Q: What does harmonic transition-state theory on r²SCAN+rVV10//rev-vdW-DF2 give for the elementary step *(CH3)2NNH2 → *CH3N(CH2)NH2 + *H on Ir(111) in the presence of 1.9 adsorbed MeCp per nm² (lateral cell area: 1.61 nm²) (remark: the same calculation in rev-vdW-DF2 missed its lab check on clean surfaces' barriers; any barrier to entering the layer is left out; may be too fast, as any rise to the separated fragments isn't counted)?
A: The log10(s$_r$) at 300 °C, with s$_r$ the reactive sticking coefficient without blocking by the layer is 0.0.

Q: What does harmonic transition-state theory on rev-vdW-DF2 give for the reaction CH3CH(CH3)OH* → CH3CH(CH3)O* + H* on Rh(111) precovered with 9.9 F per nm² (1.01 nm² cell) (remark: this method missed its lab check on clean surfaces' barriers; any barrier to entering the layer is left out; may be too fast, as any rise to the separated fragments isn't counted)?
A: The log10(s$_r$) at 300 °C, with s$_r$ the reactive sticking coefficient without blocking by the layer is -4.2.